Simulation summary

Task: estimate the HSE06-D3(BJ)//r²SCAN+rVV10 result for trichloro(cyclopentadienyl)hafnium adsorbed on hydroxylated m-ZrO2(-111) with 4.5 × 10¹⁴ bridging OH/cm² (lateral cell area: 1.33 nm²) (remark: not checked against measurements; includes a rearrangement of the surface).
Answer: adsorption energy for molecular (undissociated) adsorption, negative if favorable -3.31 eV

Task: estimate the LAK on r²SCAN geometries result for an O atom (bonded to 2 Ga and 1 Zn at 1.83 to 1.91 Å) in am-InGaZnO4 (sample 6, generated by quenching, no defect introduced) (remark: such values missed their lab check; a learned potential made the glass).
Answer: electric quadrupole coupling constant C_Q of the O-17 nucleus 5.05 MHz

Q: What does DD-PBE0 give for one N atom replacing one O atom in amorphous In-Ga-Zn oxide (In:Ga:Zn atomic ratio 4:2:3) (remark: a learned potential made the glass; not checked against measurements, and a related check on crystals missed; a single hole may be bound too weakly)?
A: The σ of ε(+1/0) over sites is 0.22 eV, the σ of ε(0/-1) over sites is 0.39 eV, the standard deviation across defect sites of the +1/0 thermodynamic transition level measured from the valence band edge is 0.22 eV and the standard deviation across defect sites of the 0/-1 thermodynamic transition level measured from the valence band edge is 0.40 eV.

Q: What does harmonic transition-state theory on r²SCAN+rVV10//rev-vdW-DF2 give for the loss of one H atom from adsorbed Ir(CH2CHCH2)(CO)3 to the Ir(111) surface, leaving Ir(CH2CCH2)(CO)3* and H* (remark: the same calculation in rev-vdW-DF2 missed its lab check on barriers; the barrier may be far too high, as the path may not begin at the reactant's lowest pose; it probably has a faster way to split)?
A: The log₁₀(k_−1/s⁻¹), reverse step, per site with θ = 1 for each reacting adsorbate, T = 300 °C is 6.0 and the log10 of the reactive sticking probability at 300 °C is 0.0.

Q: What does r2SCAN give for a Ga atom (neighbours O at 1.89, 1.89 and 1.90 Å; H at 1.57 Å; nearest metal Zn at 2.97 Å; 1.57 Å from the defect) at an O vacancy holding two H (charge +2; as one H on metal and a hydroxyl; the missing O was bonded to 3 In and 1 Ga; nearest metals Ga at 1.8 Å, In at 2.3 Å, In at 2.5 Å, In at 2.5 Å and Ga at 3.6 Å) in amorphous InGaZnO_x (In/Ga/Zn molar ratio 2/1/2) (remark: such values missed their lab check; a learned potential made the glass)?
A: The ⁷¹Ga quadrupolar coupling constant C_Q is -15.9 MHz and the electric field gradient asymmetry parameter is 0.57.

Task: estimate the ωB97M-V//PBE0-D3(BJ) result for the gas-phase reaction V(NiPr2)4 → VH(NiPr2)3 + iPrN=CMe2 (remark: not checked against measurements).
Answer: enthalpy of activation, ΔH‡, at T = 298 K for one step 202.5 kJ/mol, GTS − G_reactants at 298 K and 1 bar, single step 205 kJ/mol, GTS − G_reactants at 500 K and 1 bar, single step 206 kJ/mol and GTS − G_reactants at 700 K and 1 bar, single step 207 kJ/mol

Task: estimate the transition-state theory with Eckart tunneling on r²SCAN-D4//ωB97X-D3(BJ) result for the gas-phase oxidative addition Rh(acac)(cod) + HI → RhH(acac)(cod)I (acac: acetylacetonate, cod: 1,5-cyclooctadiene) (remark: the same calculation in ωB97M-V missed its lab check on rates; may be far slower at low pressure).
Answer: log₁₀[k∞(100 °C)/(cm³ molec⁻¹ s⁻¹)] -12.6, log₁₀[k∞(200 °C)/(cm³ molec⁻¹ s⁻¹)] -13.0, log₁₀[k∞(300 °C)/(cm³ molec⁻¹ s⁻¹)] -13.2 and log₁₀[k∞(400 °C)/(cm³ molec⁻¹ s⁻¹)] -13.3

Task: estimate the ωB97M-V//ωB97X-D3(BJ) result for the gas-phase ion-pair formation e⁻ + In(NMe2)2 → In(NMe2)⁺ + NMe2⁻ + e⁻ (remark: not checked against measurements).
Answer: thermochemical onset at 0 K 6.97 eV

Task: estimate the ωB97M-V//ωB97X-D3(BJ) result for the gas-phase dissociative ionization e⁻ + ZrClBr → ZrBr⁺ + Cl + 2 e⁻ (remark: not checked against measurements).
Answer: thermochemical onset at 0 K 11.84 eV

Q: What does transition-state theory on r²SCAN+rVV10 (no better than guessing on published processes) give for the initial uptake of MoCl5 after the inhibitor butylphosphonic acid (100 Pa; a full layer wherever it stays) on bare Ru(0001) vs. a-SiO2 (4.1 OH/nm²) (precursor supplied at 10 Pa) (remark: this method missed its lab check on sticking probabilities; first steps on ideal surfaces, not a film's selectivity; one patch of a glass that a learned potential made; the limits are for a further step that takes 1 s or no time; the slab has a lower form; this approach missed its lab check on selectivity; uptake on SiO2 is rough)?
A: The lower limit of log10 r_uptake(Ru(0001)) − log10 r_uptake(SiO2) at 250 °C is -24.7 and the upper limit of log10(R_Ru(0001)/R_SiO2) for uptake at 250 °C is 4.6.

Task: estimate the HSE06 on r²SCAN+rVV10 geometries result for antipolar orthorhombic (Pbca) Hf0.5Zr0.5O2 with Gd on 6.25% of the cation sites and compensating vacancies on 1.56% of the O sites (clamped to the polar phase's (001) plane at -1% biaxial strain, in its own lowest orientation, one quasi-random Hf15Zr15Gd2O63 cell) (remark: not checked against measurements).
Answer: energy relative to the polar orthorhombic Pca2_1 film -12.3 meV per formula unit

Task: estimate the ωB97X-D3(BJ) result for gaseous GaMe(OMe)2⁺ (doublet, rearranged, cation of: dimethoxo(methyl)gallium).
Answer: shortest d(Ga–C) 1.912 angstrom and shortest d(Ga–O) 1.756 angstrom

Task: estimate the ωB97M-V//ωB97X-D3(BJ) result for the gas-phase dissociative ionization e⁻ + B(NMe3) → B⁺ + NMe3 + 2 e⁻ (remark: not checked against measurements).
Answer: thermochemical onset at 0 K 9.15 eV

Task: estimate the B2GP-PLYP-D3(BJ)//ωB97X-D3(BJ) result for the gas-phase dissociation 4-MeC6H4NH2 → C7H8N (SMILES Cc1ccc([NH])cc1) + H (parent molecule: 4-methylaniline) (remark: not checked against measurements; spin-contaminated).
Answer: D_0 3.93 eV

Q: What does collision-limit rate theory on ωB97M-V//ωB97X-D3(BJ) give for the reaction of GaF3 with CH3OH to form Ga(CH3O)F2 and HF in the gas phase (remark: this method missed its lab check on rates; no saddle was found, and the real rate may be far lower; the pair may be trapped as a complex)?
A: The log10 of an upper limit on the reaction probability per collision at 100 °C in the high-pressure limit is -2.5, the log10 of an upper limit on the reaction probability per collision at 200 °C in the high-pressure limit is -2.0, the log10 of an upper limit on the reaction probability per collision at 300 °C in the high-pressure limit is -1.7 and the log10 of an upper limit on the reaction probability per collision at 400 °C in the high-pressure limit is -1.4.

Task: estimate the B2GP-PLYP-D3(BJ)//ωB97X-D3(BJ) result for gaseous AlMe2(NEt2) (name: (diethylamido)dimethylaluminium).
Answer: IE_v 7.97 eV

Task: estimate the r2SCAN result for B on Si's site next to B on Si's site in beta-Si3N4 (space group P63/m) (in its lowest form at each charge) (remark: not checked against measurements).
Answer: relaxation volume of the defect with charge -1, electron chemical potential at the VBM -13.2 Å³ and defect relaxation volume in charge state -1 at EF = E_CBM -15.5 Å³

Q: What does PW6B95-D3(BJ)//ωB97X-D3(BJ) give for the reactant complex of the gas-phase ligand exchange MoOCl4 + SiH3N(CH3)2 → MoO(N(CH3)2)Cl3 + SiH3Cl (multiplicity: singlet) (remark: not checked against measurements)?
A: The relative enthalpy ΔH at 298 K (isolated reactants taken as zero) is -56.3 kJ/mol.

Task: estimate the r²SCAN+rVV10 result for the reaction O-H* + Mo(NtBu)2(NMe2)2 → O-Mo(NtBu)2(NMe2)* + HNMe2 (first ligand exchange) on hydroxylated α-Al2O3(0001) with 15.3 bridging OH/nm² (1.37 nm² slab cell) (remark: other bonds change too).
Answer: new Mo-O bond length in the product 1.90 angstrom

Task: estimate the ωB97M-V/SMD//B3LYP-D4 result for the aqueous cleavage of the Si-N bond of Si(CH3)3-NHSiH3 (a cluster model of SiCN) by HF (3 further explicit waters, etchant at 1 mol/L, associative path) (remark: this method missed its lab check; ωB97M-V's Si-N barriers are far below those from measured etch rates).
Answer: electronic part (gas phase) of the Gibbs activation barrier at 25 °C 147.9 kJ/mol, ΔΔG‡_solv (continuum model, 25 °C) -157.0 kJ/mol, zero-point correction to the Gibbs free energy barrier at 25 °C 8.1 kJ/mol, thermal enthalpy component of the free energy barrier at 25 °C 5.6 kJ/mol and entropy correction (-TΔS) to the Gibbs activation energy at 25 °C 37.0 kJ/mol

Task: estimate the HSE06 result for an N dangling bond (backed by three Ga) with S in place of the N near the interface of SiO2 on the polar faces of GaN (at a depth of 1.0 Å in GaN, measured from interface 2 between its N face (000-1) and SiO2) (remark: one site in one model; one charge is only metastable; this method missed its lab check).
Answer: +1/0 trap level above the GaN valence band edge -0.07 eV

Q: What does harmonic transition-state theory on RPBE//rev-vdW-DF2 give for NH3* + O* -> NH2* + OH* on Mo (111)?
A: The log10 k_fwd (s⁻¹ per site, unit coverages) at 200 °C is 11.6, the log10 k_fwd (s⁻¹ per site, unit coverages) at 300 °C is 11.6, the log10 k_fwd (s⁻¹ per site, unit coverages) at 400 °C is 11.7 and the log₁₀(k_−1/s⁻¹), reverse step, per site with θ = 1 for each reacting adsorbate, T = 300 °C is 10.6.

Task: estimate the ωB97M-V//ωB97X-D3(BJ) result for the formation of the NH3⁺/SiF⁻ ion pair in electron collisions with free SiF(NH3) molecules (remark: not checked against measurements).
Answer: thermochemical onset at 0 K 10.11 eV

Task: estimate the r²SCAN+rVV10 result for single Ga atom on unsupported graphene with one V_C point defect (activated state for permeation through the membrane) (remark: the spin state depends on the k-mesh).
Answer: Hirshfeld magnetic moment of Ga 0.07 Bohr magnetons and total spin magnetic moment 1 Bohr magnetons

Q: What does r²SCAN ΔSCF on r²SCAN+rVV10 geometries give for a C atom (in a molecule with no bond to the surface; bonded to H, N and C; one of 2 alike) of intact adsorbed pyridine on amorphous SiO2 surface at a coverage of 4.1 OH per nm² (areal coverage of 0.69 per square nanometer) (remark: not checked against measurements; one small patch, and a learned potential made the glass; the surface is metastable, as it has a lower form)?
A: The core-level C 1s binding-energy shift (relative to C bonded to H, N and C in gaseous pyridine) is -0.03 eV, the initial-state part of the C 1s shift (relative to C bonded to H, N and C in gaseous pyridine) is 0.77 eV and the final-state (screening) part of the C 1s shift (relative to C bonded to H, N and C in gaseous pyridine) is -0.80 eV.

Task: estimate the r²SCAN+rVV10 on rescaled rev-vdW-DF2 geometries result for Sb in place of one Si atom 5.6 Å below the Si-terminated ZrSi2(021) surface (axes c < a < b) (remark: the same calculation in rev-vdW-DF2 missed its lab check on pure metals).
Answer: substitutional incorporation energy (Sb source: gaseous SbH3 minus 3/2 H2, Si sink: crystalline Si) -0.08 eV

Task: estimate the binary-encounter-Bethe (BEB) theory on Hartree-Fock orbitals with an ωB97M-V threshold result for gaseous SeH(vinyl) (name: hydrido(vinyl)selenium) (remark: not checked against measurements).
Answer: Maxwellian electron-impact ionization rate coefficient at Te = 2 eV 4.5e-16 m³/s, Maxwellian electron-impact ionization rate coefficient at Te = 3 eV 3e-15 m³/s, Maxwellian electron-impact ionization rate coefficient at Te = 5 eV 1.6e-14 m³/s and Maxwellian electron-impact ionization rate coefficient at Te = 10 eV 7.4e-14 m³/s

Task: estimate the LDA on r²SCAN+rVV10 geometries result for a short-circuited TiN(111)/Hf0.5Zr0.5O2(001)/TiN(111) capacitor with a polar Pca2_1 film and Ti-terminated electrodes (ordered alloy slab spanning 8 cation planes, NaCl-structure TiN constrained to the film's in-plane lattice, one domain, abrupt interfaces, 1/2 extra oxygen per outermost cation at the top interface, P referenced to cubic fluorite and pointing at that interface) (remark: not checked against measurements).
Answer: normal component of the electric field within the film (negative if directed against the polarisation) -1.9 MV/cm

Task: estimate the ωB97M-V/C-PCM//B3LYP-D4 result for the aqueous cleavage of the Si-Cl bond of SiCl(OH)2-Cl by acid hydrolysis with H3O⁺ (3 further explicit waters, etchant at 1 mol/L, associative path) (remark: this method missed its lab check; probably too high, as the hydronium must stay beside the bond).
Answer: G_rel of the reactant complex (RC) at 25 °C, with the infinitely separated reactants set to zero 39.1 kJ/mol, Gibbs energy of activation Δ‡G for TS1 measured from the isolated reactants (formation of the Si-O bond, 25 °C) 72.2 kJ/mol, free energy of the adduct intermediate relative to the isolated reactants at 25 °C 64.3 kJ/mol, ΔG(separated reactants → TS2) for Si–Cl bond cleavage with transfer of hydrogen at 25 °C 71.6 kJ/mol and Gibbs free energy of the product complex relative to the separated reactants at 25 °C 41.0 kJ/mol

Q: What does HSE06-D3(BJ)//r²SCAN+rVV10 give for the etch step (*C)3SiF + H(g) → Si-H-C, with the radical bridging the two atoms whose bond has parted (H• breaking the Si-C back bond, from the C side) on 4H-SiC(0001) surface with each topmost Si atom terminated by one F atom (periodic slab with a lateral area of 0.98 nm²) (remark: on the hexagonally stacked one of this polytype's two terraces)?
A: The calculated electronic gap of the starting thin slab model, counting surface states is 3.38 eV, the E_HOMO (slab, before reaction, vs. vacuum) is -9.10 eV, the pre-reaction lowest unoccupied energy level of the slab with respect to vacuum is -5.72 eV, the calculated band gap Eg of the thin slab after reaction (surface states included, any gas-phase product removed) is 1.31 eV, the highest occupied energy level of the slab relative to vacuum after the reaction step and removal of any gaseous product is -7.07 eV and the lowest unoccupied energy level of the slab relative to vacuum after the reaction step and removal of any gaseous product is -5.76 eV.

Q: What does PBEsol give for carbon atom occupying an interstitial hole at the (110) twin grain boundary in MnP-type NiSi (Γ = 1/0.68 atoms/nm²) (remark: not checked against measurements; the fracture surfaces are metastable)?
A: The change in Griffith work of interfacial separation per solute atom (Rice-Wang, negative if embrittling), solute at the energetically preferred site on either fracture surface is -1.07 eV.

Q: What does r²SCAN+rVV10 give for the band of the umbrella of CH3 bonded to Ru and Si (2 modes per cell) at the reacting site before the step Cl* + SiMe3* → SiMe3Cl (earlier: SiMe3Cl dissociates at its bond to Cl) on bare Ru(0001) surface (lateral cell size 1.0 nm²) (remark: such values missed their lab check in r2SCAN+rVV10)?
A: The harmonic wavenumber of the lowest mode in the band is 1295 cm^-1 and the ν̃_harm of the band's highest-wavenumber component is 1307 cm^-1.